First-principles data

When Y3PSb2 (space group #164) ((0001) biaxial strain, ε = +1.5%) is calculated with AM05, the average DOS within approximately ±0.2 eV of the Fermi level is 0.173 states/eV per atom, the strain energy per atom is 4.039 meV per atom and the mean in-plane stress σ∥ (positive = tensile) is 1.586 GPa.
When InGaAlP3 (space group #107) is calculated with PBEsol, the average DOS within approximately ±0.2 eV of the Fermi level is 0.300 states/eV per atom.
We ran HSE06 on Ag (space group Fm-3m) (+0.75% biaxial strain in the (110) plane) and found that its average DOS within approximately ±0.2 eV of the Fermi level is 0.238 states/eV per atom, its average Fermi velocity is 16.07 10⁵ m/s, its strain energy per atom is 0.106 meV per atom and its mean in-plane stress σ∥ (positive = tensile) is 0.528 GPa.
When La2NiCd4Ge2 (space group #139) (keeping the La2NiAl4Ge2 lattice) is calculated with r2SCAN, the average DOS within approximately ±0.2 eV of the Fermi level is 0.414 states/eV per atom.
We ran LAK on ZrCu2Pb (space group #194) and found that its average DOS within approximately ±0.2 eV of the Fermi level is 0.246 states/eV per atom.
We ran HSEsol on Y2C electride (shear strain of +5.4% between the [0001] and [11-20] directions) and found that its average DOS within approximately ±0.2 eV of the Fermi level is 0.507 states/eV per atom and its average Fermi velocity is 3.776 10⁵ m/s.
When ZrPo (space group #194) (uniaxial ε_[1-100] = +1.5%, ε⊥ = 0) is calculated with PBEsol, the average DOS within approximately ±0.2 eV of the Fermi level is 0.343 states/eV per atom, the strain energy per atom is 2.043 meV per atom and the uniaxial normal stress (compression negative) is 1.769 GPa.
We ran AM05 on V3W2Al (space group #123) and found that its average DOS within approximately ±0.2 eV of the Fermi level is 0.755 states/eV per atom.
We ran BEEF-vdW on Fe2Co3Ge (space group P-3m1) and found that its average DOS within approximately ±0.2 eV of the Fermi level is 0.809 states/eV per atom, its spin polarisation near the Fermi level is -56.52 %, its highest spin moment of any atom is 2.862 μ_B, its MAE per atom (> 0 for easy axis) is -0.039 meV per atom, its MAE per unit volume (positive for easy-axis anisotropy) is -0.532 MJ/m³ and its atomic orbital magnetic moment (most magnetic element) is 0.064 μ_B.
We ran HSE06 on HgSnBi2 (space group #225) (at 3 GPa) (remark: doubtful) and found that its average DOS within approximately ±0.2 eV of the Fermi level is 0.468 states/eV per atom and its average Fermi velocity is 11.60 10⁵ m/s.
When K2HfTaO6 (space group #123) is calculated with r2SCAN, the average DOS within approximately ±0.2 eV of the Fermi level is 0.532 states/eV per atom, the arithmetic mean of the Voigt and Reuss shear moduli is 104.5 GPa, the Hill Young's modulus EH is 262.2 GPa, the C11 is 306.9 GPa, the C12 is 150.7 GPa and the C13 is 72.44 GPa.
When WC (space group P63/mmc) is calculated with AM05, the average DOS within approximately ±0.2 eV of the Fermi level is 0.515 states/eV per atom.
We ran LDA on HfZrVSe6 (space group R3) and found that its average DOS within approximately ±0.2 eV of the Fermi level is 0.533 states/eV per atom, its spin polarisation near the Fermi level is 76.19 % and its highest spin moment of any atom is 1.096 μ_B.
We ran GAM on CaSrCrSnO6 (space group #216) and found that its average DOS within approximately ±0.2 eV of the Fermi level is 0.442 states/eV per atom, its spin polarisation near the Fermi level is 100 % and its highest spin moment of any atom is 2.216 μ_B.
When MgY (space group Pm-3m) (on the lattice of MgLa) is calculated with r2SCAN, the average DOS within approximately ±0.2 eV of the Fermi level is 1.157 states/eV per atom, the average Fermi velocity is 3.652 10⁵ m/s, the arithmetic mean of the Voigt and Reuss shear moduli is 22.50 GPa, the Hill Young's modulus EH is 52.97 GPa, the C11 is 42.26 GPa and the C12 is 19.91 GPa. In the lab, unstrained MgY (Pm-3m) shows a shear modulus of 26.8 GPa (Voigt average from measured stiffnesses), a C11 of 53.3 GPa and a C12 of 36.4 GPa.
We ran r2SCAN on HfTa2Se4 (space group #12) (keeping the TiTa2Se4 lattice) and found that its average DOS within approximately ±0.2 eV of the Fermi level is 0.450 states/eV per atom.
We ran HSE06 on Co3FePdNi3 (space group #99) and found that its average DOS within approximately ±0.2 eV of the Fermi level is 0.392 states/eV per atom, its spin polarisation near the Fermi level is -48.88 % and its highest spin moment of any atom is 3.259 μ_B.
We ran LDA on PbHg4S3Se2 (space group #107) and found that its average DOS within approximately ±0.2 eV of the Fermi level is 0.405 states/eV per atom.
When V4AuAlB2 (space group #187) is calculated with HSE06, the average DOS within approximately ±0.2 eV of the Fermi level is 0.305 states/eV per atom, the arithmetic mean of the Voigt and Reuss shear moduli is 100.4 GPa, the Hill Young's modulus EH is 254.6 GPa, the C11 is 318.5 GPa, the C12 is 116.3 GPa and the C13 is 116.0 GPa.
We ran r2SCAN on Pd3In4 (space group #166) and found that its average DOS within approximately ±0.2 eV of the Fermi level is 0.401 states/eV per atom.
When ordered LaGe0.25Si0.75 (space group #25) ((001) biaxial strain, ε = -1.5%) is calculated with HISS, the average DOS within approximately ±0.2 eV of the Fermi level is 0.670 states/eV per atom, the strain energy per atom is 6.457 meV per atom and the mean in-plane stress σ∥ (positive = tensile) is -2.668 GPa.
We ran HSE06 on Gd2Co2B3C (space group P1) (at 1.5 GPa) and found that its average DOS within approximately ±0.2 eV of the Fermi level is 0.217 states/eV per atom, its spin polarisation near the Fermi level is 3.10 % and its highest spin moment of any atom is 7.029 μ_B.
When MnCo5Ga2 (space group #139) ((110) biaxial strain, ε = -2%) is calculated with PBEsol, the average DOS within approximately ±0.2 eV of the Fermi level is 0.873 states/eV per atom, the spin polarisation near the Fermi level is -39.77 %, the highest spin moment of any atom is 2.688 μ_B, the strain energy per atom is 5.440 meV per atom and the mean in-plane stress σ∥ (positive = tensile) is -3.341 GPa.
When HfZrV2N4 (space group #160) is calculated with PBEsol, the average DOS within approximately ±0.2 eV of the Fermi level is 0.616 states/eV per atom.
We ran LDA on Cr2AsTe6 (space group #162) and found that its average DOS within approximately ±0.2 eV of the Fermi level is 0.516 states/eV per atom, its spin polarisation near the Fermi level is -0.95 % and its highest spin moment of any atom is 2.228 μ_B.
When ScAg5As (space group P4/mmm) is calculated with HSE06, the average DOS within approximately ±0.2 eV of the Fermi level is 0.358 states/eV per atom, the arithmetic mean of the Voigt and Reuss shear moduli is 19.76 GPa, the Hill Young's modulus EH is 54.65 GPa, the C11 is 105.4 GPa, the C12 is 54.32 GPa and the C13 is 70.84 GPa.
We ran PBEsol+SOC on TaCrIr6 (space group #123) and found that its average DOS within approximately ±0.2 eV of the Fermi level is 0.672 states/eV per atom, its highest spin moment of any atom is 1.580 μ_B and its largest magnitude of the atomic orbital moment μL is 0.026 μ_B.
When L12 VCo3 ((001) biaxial strain, ε = +0.8%) is calculated with LDA, the average DOS within approximately ±0.2 eV of the Fermi level is 0.860 states/eV per atom, the average Fermi velocity is 2.827 10⁵ m/s, the strain energy per atom is 1.842 meV per atom and the mean in-plane stress σ∥ (positive = tensile) is 3.723 GPa.
We ran LDA on CdHg2Se3 (space group #22) (remark: doubtful: the k-mesh, or the interpolation on it, may be too coarse) and found that its average DOS within approximately ±0.2 eV of the Fermi level is 0.292 states/eV per atom.
We ran HSE06 on Pb2SiC (space group #160) (at 1.5 GPa) and found that its average DOS within approximately ±0.2 eV of the Fermi level is 0.234 states/eV per atom.
We ran PBEsol on Ir5Ni (space group P4/mmm) (on the lattice of Ir5Pt) and found that its average DOS within approximately ±0.2 eV of the Fermi level is 1.208 states/eV per atom.
We ran r²SCAN-L on Al2TaC2 (space group #71) (at 1.5 GPa) and found that its average DOS within approximately ±0.2 eV of the Fermi level is 0.385 states/eV per atom.